Relaxed structures from a DFT study of perovskite SrZrO3 with 1 Bi for Sr and 1 Na for Sr in 8 formula units; lowest arrangement found, stress-free

They can include metastable forms, forms that only their symmetry keeps from distorting, and reference structures, such as a clean host or a free molecule. Many lattices were held, and may come from another functional. Learned potentials proposed many of the starting structures, and made any amorphous part.

A crystal, started in the perovskite structure (BiNaSr6Zr8O24), loosely relaxed in PBEsol with the lattice free:
{"group": "Pm", "cell": {"a": 8.127, "b": 8.168, "c": 8.217, "beta": 90.31}, "sites": [["Bi", "1b", 0.5208, 0.5, 0.4577], ["Na", "1b", 0.4944, 0.5, 0.0025], ["O", "1a", 0.1939, 0, 0.2343], ["O", "1a", 0.2765, 0, 0.7779], ["O", "1a", 0.7054, 0, 0.7245], ["O", "1a", 0.7856, 0, 0.3126], ["O", "1b", 0.1995, 0.5, 0.735], ["O", "1b", 0.3103, 0.5, 0.2602], ["O", "1b", 0.6856, 0.5, 0.2383], ["O", "1b", 0.8009, 0.5, 0.7799], ["O", "2c", 0.202, 0.2637, 0.0009], ["O", "2c", 0.2823, 0.2236, 0.4997], ["O", "2c", 0.5006, 0.1944, 0.2266], ["O", "2c", 0.5008, 0.2789, 0.8038], ["O", "2c", 0.7042, 0.295, 0.503], ["O", "2c", 0.7895, 0.212, 0.0052], ["O", "2c", 0.9973, 0.2116, 0.7136], ["O", "2c", 0.9976, 0.3024, 0.2859], ["Sr", "1a", 0.0217, 0, 0.9705], ["Sr", "1a", 0.0283, 0, 0.5013], ["Sr", "1a", 0.5065, 0, 0.4851], ["Sr", "1a", 0.5095, 0, 0.9812], ["Sr", "1b", 0.006, 0.5, 0.0051], ["Sr", "1b", 0.9874, 0.5, 0.5178], ["Zr", "2c", 0.2509, 0.2475, 0.245], ["Zr", "2c", 0.2575, 0.2559, 0.7498], ["Zr", "2c", 0.7486, 0.252, 0.7553], ["Zr", "2c", 0.7542, 0.2422, 0.2466]]}

A crystal, started in the perovskite structure (1 Bi, 1 Na, 24 O, 6 Sr and 8 Zr atoms), loosely relaxed in PBEsol with the lattice free:
40
Lattice="8.1474 -0.0515 0.0081 -0.0515 8.168 -0.0002 0.0081 -0.0003 8.1714" pbc="T T T"
O 2.189 2.397 0.015
O 1.58 5.863 0.008
Bi 4.227 7.882 0.25
O 6.391 3.994 1.601
O 4.027 5.78 1.615
O 2.407 8.131 1.7
O 8.116 1.496 1.834
Zr 1.992 2.047 2.035
Zr 6.113 2.003 2.036
Zr 1.961 6.041 2.036
Zr 6.109 5.973 2.038
O 5.539 8.071 2.191
O 4.054 2.341 2.327
O 8.089 6.436 2.335
O 1.724 4.05 2.472
O 5.849 5.629 4.036
Sr 8.038 0.038 4.135
Sr 3.923 0.13 4.1
O 1.826 1.611 4.086
O 6.432 2.176 4.055
Sr 3.842 4.102 4.132
O 2.351 6.339 4.073
Sr 8.032 4.125 4.189
O 5.784 8.069 5.694
O 4.055 2.268 5.811
O 1.761 4.029 5.757
O 8.102 6.298 5.783
Zr 6.093 1.95 6.125
Zr 6.064 6.05 6.108
Zr 2.008 2.003 6.168
Zr 1.998 6.073 6.162
O 8.12 1.564 6.364
O 6.369 3.983 6.419
O 4.037 5.701 6.411
O 2.285 8.113 6.479
Sr 4.201 3.882 8.131
Na 0.071 3.976 8.053
O 6.228 6.532 8.146
O 5.636 1.616 8.159
Sr 0.141 8.032 8.163

A crystal, started in the perovskite structure (1 Bi, 1 Na, 24 O, 6 Sr and 8 Zr atoms), relaxed in PBEsol with the lattice free:
40
Lattice="8.144 -0.0578 -0.0035 -0.0579 8.1644 0.0013 -0.0035 0.0013 8.173" pbc="T T T"
Sr 0.209 3.947 0.025
Sr 0.072 8.002 0.009
Sr 4.166 8.044 0.045
Na 4.045 4.11 0.086
O 6.412 -0.037 1.668
O 2.309 4.07 1.738
O -0.026 5.8 1.666
O 4.081 1.62 1.835
Zr 2.049 2.034 2.047
Zr 6.095 2.027 2.002
Zr 1.993 6.118 2.048
Zr 6.091 6.087 2.007
O 0.004 2.372 2.303
O 5.842 4.055 2.434
O 4.054 6.394 2.376
O 1.649 8.145 2.421
Sr 3.917 4.25 4.023
Sr 3.914 0.095 4.067
O 5.989 1.546 4.068
O 2.416 2.28 4.096
Sr 7.983 4.114 4.055
O 1.801 5.701 4.092
O 6.585 6.409 4.069
Bi 7.93 0.159 4.272
O 5.835 4.04 5.643
O 0.011 2.317 5.78
O 4.058 6.414 5.774
O 1.561 8.129 5.765
Zr 2.082 2.051 6.143
Zr 6.064 2.065 6.146
Zr 6.074 6.04 6.146
Zr 2.01 6.079 6.139
O 6.603 -0.044 6.281
O 4.092 1.517 6.318
O 2.344 4.052 6.477
O -0.024 5.739 6.463
O 6.344 2.353 8.137
O 5.698 5.926 8.143
O 1.71 1.742 8.167
O 2.215 6.551 8.169

A crystal, started in the perovskite structure (1 Bi, 1 Na, 24 O, 6 Sr and 8 Zr atoms), relaxed in r2SCAN+rVV10 with the lattice free:
40
Lattice="8.1591 -0.0477 -0.0065 -0.0478 8.1767 -0.0011 -0.0065 -0.0011 8.2064" pbc="T T T"
Sr 0.211 3.952 0.021
Sr 0.095 8.025 0.016
Na 4.051 4.109 0.088
Sr 4.148 8.087 0.054
O 6.412 -0.029 1.662
O 2.337 4.081 1.739
O -0.022 5.816 1.678
O 4.097 1.652 1.875
Zr 6.115 2.038 2.006
Zr 6.103 6.1 2.003
Zr 2.052 2.041 2.055
Zr 2.006 6.125 2.052
O 0.009 2.402 2.25
O 5.863 4.07 2.446
O 4.071 6.406 2.383
O 1.698 8.161 2.382
Sr 3.923 4.247 4.025
Sr 3.924 0.097 4.076
O 6.046 1.55 4.084
O 2.377 2.292 4.112
Sr 8.012 4.115 4.068
O 1.807 5.723 4.105
O 6.584 6.432 4.084
Bi 7.913 0.118 4.329
O 5.835 4.052 5.659
O 4.072 6.442 5.797
O 1.566 8.14 5.809
O 0.01 2.349 5.865
Zr 2.084 2.056 6.167
Zr 6.074 2.084 6.174
Zr 6.077 6.041 6.179
Zr 2.024 6.083 6.165
O 6.638 -0.04 6.287
O 4.104 1.517 6.314
O 2.38 4.06 6.499
O -0.024 5.741 6.469
O 1.762 1.734 8.197
O 6.314 2.37 8.167
O 5.703 5.92 8.171
O 2.22 6.536 8.196

A crystal, started in the perovskite structure (BiNaSr6Zr8O24), relaxed in LDA with the lattice free:
{"group": "Pm", "cell": {"a": 8.076, "b": 8.087, "c": 8.092, "beta": 90.9}, "sites": [["Bi", "1b", 0.0144, 0.5, 0.9721], ["Na", "1a", 0.4937, 0, 0.4967], ["O", "1a", 0.2249, 0, 0.7011], ["O", "1a", 0.2953, 0, 0.2755], ["O", "1a", 0.7188, 0, 0.1877], ["O", "1a", 0.7935, 0, 0.7861], ["O", "1b", 0.1771, 0.5, 0.2078], ["O", "1b", 0.2675, 0.5, 0.8058], ["O", "1b", 0.7037, 0.5, 0.716], ["O", "1b", 0.7739, 0.5, 0.3015], ["O", "2c", 0.2046, 0.2113, 0.9995], ["O", "2c", 0.2792, 0.3067, 0.499], ["O", "2c", 0.4956, 0.2946, 0.2114], ["O", "2c", 0.4993, 0.2259, 0.8081], ["O", "2c", 0.7084, 0.2063, 0.5], ["O", "2c", 0.801, 0.3027, 0.0019], ["O", "2c", 0.9965, 0.2036, 0.2934], ["O", "2c", 0.9977, 0.2881, 0.7129], ["Sr", "1a", 0.4711, 0, 0.0122], ["Sr", "1a", 0.9752, 0, 0.5179], ["Sr", "1a", 0.985, 0, 0.0223], ["Sr", "1b", 0.0166, 0.5, 0.4892], ["Sr", "1b", 0.5148, 0.5, 0.4753], ["Sr", "1b", 0.5202, 0.5, 0.9835], ["Zr", "2c", 0.2464, 0.2474, 0.2517], ["Zr", "2c", 0.2523, 0.2479, 0.7455], ["Zr", "2c", 0.7443, 0.2479, 0.7469], ["Zr", "2c", 0.7471, 0.2484, 0.2516]]}
